{"formula": "ordered Hf₀.₅Zr₀.₅Se₂", "case": "free-standing 2D crystal, +1% in-plane biaxial strain", "xc": "HSE06@PBE", "VBM depth below vacuum [eV]": 6.13}
{"formula": "Hf2TiSe6", "case": "sheet, +2% uniaxial strain in its plane, at right angles to a shortest lattice vector, other dimensions held", "xc": "PBEsol", "VBM depth below vacuum [eV]": 5.27}